optB88-vdW on rev-vdW-DF2 geometries run on clean molybdenum (110) surface, ordered monolayer of the amine C6H7N (R-NH2 → RNH2*, R = phenyl), 4.77 molecules per nm², 2 per cell (remark: not checked against measurements; noisy by about 0.05 eV) finished: bare-surface work function Φ_0 = 4.85 eV
optB88-vdW on rev-vdW-DF2 geometries run on clean copper (100) surface, ordered monolayer of the phosphonic acid C2H7O3P (R-PO(OH)2 → RPO3H* + ½ H2, R = ethyl), 3.94 molecules per nm², 1 per cell (remark: not checked against measurements; noisy by about 0.05 eV) finished: bare-surface work function Φ_0 = 4.82 eV
optB88-vdW on rev-vdW-DF2 geometries run on unfunctionalized TiN(100), ordered monolayer of the thiol C10H5F17S (R-SH → RS* + ½ H2, R = 1H,1H,2H,2H-perfluorodecyl), 3.2 molecules per nm², 2 per cell (remark: not checked against measurements; noisy by about 0.05 eV) finished: bare-surface work function Φ_0 = 3.19 eV
optB88-vdW on rev-vdW-DF2 geometries run on bare W(110), ordered monolayer of the phosphonic acid C6H6F9O3P (R-PO(OH)2 → RPO3H* + ½ H2, R = 1H,1H,2H,2H-perfluorohexyl), 2.83 molecules per nm², 1 per cell (remark: not checked against measurements; noisy by about 0.05 eV) finished: bare-surface work function Φ_0 = 5.08 eV
optB88-vdW on rev-vdW-DF2 geometries run on clean cobalt (0001) surface, ordered monolayer of the thiol C8H18S (R-SH → RS* + ½ H2, R = octyl), 5.44 molecules per nm², 2 per cell (remark: not checked against measurements; noisy by about 0.05 eV) finished: bare-surface work function Φ_0 = 5.23 eV
optB88-vdW on rev-vdW-DF2 geometries run on clean gold (111) surface, ordered monolayer of the thiol C11H25NS (R-SH → RS* + ½ H2, R = 11-aminoundecyl), 5.49 molecules per nm², 2 per cell (remark: not checked against measurements; noisy by about 0.05 eV; without the herringbone reconstruction) finished: bare-surface work function Φ_0 = 5.49 eV
optB88-vdW on rev-vdW-DF2 geometries run on clean ruthenium (0001) surface, ordered monolayer of the thiol C11H24S (R-SH → RS* + ½ H2, R = undecyl), 4.54 molecules per nm², 2 per cell (remark: not checked against measurements; noisy by about 0.05 eV) finished: bare-surface work function Φ_0 = 5.32 eV
r2SCAN+rVV10 on rev-vdW-DF2 geometries run on clean iridium (111) surface, ordered monolayer of the thiol C4H10S (R-SH → RS* + ½ H2, R = butyl), 5.24 molecules per nm², 1 per cell (remark: not checked against measurements) finished: bare-surface work function Φ_0 = 5.64 eV
optB88-vdW on rev-vdW-DF2 geometries run on clean silver (111) surface, ordered monolayer of the carboxylic acid C9H18O2 (R-COOH → RCOO* + ½ H2, R = octyl), 5.56 molecules per nm², 2 per cell (remark: not checked against measurements; noisy by about 0.05 eV) finished: bare-surface work function Φ_0 = 4.79 eV
BEEF-vdW on rev-vdW-DF2 geometries run on clean tantalum (110) surface, ordered monolayer of the carboxylic acid C19H38O2 (R-COOH → RCOO* + ½ H2, R = octadecyl), 5.21 molecules per nm², 2 per cell (remark: not checked against measurements) finished: bare-surface work function Φ_0 = 5.01 eV